When the reaction Al(dmap)(CH3)* → Al(dmap)* + CH3* on Al/Cu-terminated θ-CuAl2(101) (dmap: 1-dimethylamino-2-propoxide) is calculated with harmonic transition-state theory on RPBE//rev-vdW-DF2, the 200 °C forward rate constant, log10(k/s⁻¹) is 0.3, the 300 °C forward rate constant, log10(k/s⁻¹) is 2.3, the 400 °C forward rate constant, log10(k/s⁻¹) is 3.8 and the log10 of the reverse rate constant in s⁻¹ at 300 °C, per site at unit coverages is 3.5.
When a regular Si-Si bond with added N near the interface of SiO2 on Si(001) (0.2 Å into the a-SiO2 from interface 2) is calculated with hybrid DFT (HSE06) (remark: one site in one model; shallow levels aren't counted; the defect moves or rebonds away from this site; its rebonding leaves an atom further out short of a bond), the most stable defect charge state with the Fermi energy at the top of the silicon valence band is 1 e and the charge state of lowest formation energy at the Si conduction band minimum is -1 e.
When an O atom (bonded to 1 In and 2 Ga; to 1 In and 3 Ga without the defect; 2.74 Å from the defect) at interstitial H (charge +1; as a hydroxyl; nearest metals Ga at 2.5 Å, In at 2.6 Å, Ga at 2.6 Å, In at 2.7 Å and In at 2.9 Å) in a-InGaO (In:Ga = 1:2) is calculated with LAK on r2SCAN geometries (remark: such values missed their lab check; a learned potential made the glass), the NQCC C_Q for ¹⁷O is 4.57 MHz.
When a pair made of interstitial Ga and a Cd substitutional on Ga (Ga_i–Cd_Ga) in wurtzite gallium(III) nitride (P63mc) (charge +1, spin 1/2, about Cs symmetry, nucleus: N with 3 Ga at 1.90 to 1.92 Å and 1 Cd at 2.21 Å, 2.73 Å from the atom with the most spin, mean of 2 alike) is calculated with hybrid DFT (HSE06) (remark: this charge is never the stable one), the isotropic ¹⁴N hfcc is 40.9 MHz, the ¹⁴N anisotropic hyperfine constant b (A∥ = a + 2b) is 5.16 MHz, the e²Qq/h (¹⁴N) is -0.78 MHz, the η_EFG is 0.40, the site spin magnetisation (Voronoi-cell integration) is 0.105 electrons and the local s-channel spin population (PAW-sphere projection) is 0.014 electrons.
We ran transition-state theory on rev-vdW-DF2//r2SCAN+rVV10 on the etch step *WOF2 + *F → WOF3(g) (the W is an adatom, and takes F from the terrace) on W(110) whose terrace holds 0.9 F atoms per nm² (surface area of 1.13 nm² per cell) (remark: not checked against measurements; the products lie above the transition state; the saddle may be that of another motion) and found that its log10 of the first-order rate constant k (s⁻¹) for crossing the barrier at 25 °C is 2.7, its log10 of the first-order rate constant k (s⁻¹) for crossing the barrier at 250 °C is 7.4 and its log10 of the first-order rate constant k (s⁻¹) for crossing the barrier at 600 °C is 9.9.
We ran TASK on r2SCAN geometries on GaAlAs2:O (P-4m2, 6.25% of As sites, [O] = 1.4×10²¹ cm⁻³) (ordered alloy, periodic array of neutral dopants, at the undoped r2SCAN lattice, site symmetry mm2, no spin-orbit coupling) (remark: not checked against measurements; another form is close in energy, and other methods may prefer it; one dopant per cell can't show mixed charge states) and found that its number of free charge carriers in the host bands per impurity atom is 0.00.
We ran r2SCAN+rVV10 on the etch step *Al + *OH + HF(g) → *Al-F + H2O(g) (HF turning OH into H2O; once the site has reacted with 1 HF) on adsorbate-free α-Al2O3(1-102) (simulation cell of 1.22 nm²) and found that its E_HOMO (slab, before reaction, vs. vacuum) is -6.79 eV, its vacuum-aligned LUMO level of the starting slab is -2.07 eV and its change in outward dipole moment per cell from the initial surface to the transition state is -0.09 e Å.
We ran rev-vdW-DF2 on the band of the bend of CH bonded to two C and Ru (the 3rd highest in wavenumber of 3 such; 5 modes per cell) at the reacting site before the step O-H* + O-Ru(EtCp)* → (O)2Ru* + EtCpH (earlier: Ru(EtCp)(dmpd) binds at O-H and loses dmpd as Hdmpd; dmpd = 2,4-dimethylpentadienyl) on OH-terminated amorphous SiO2 (4.1 OH nm⁻²) (in-plane cell area of 1.5 nm²) (remark: not checked against measurements; one small patch, and a learned potential made the glass) and found that its out-of-plane IR intensity per cell is 7.3 km/mol.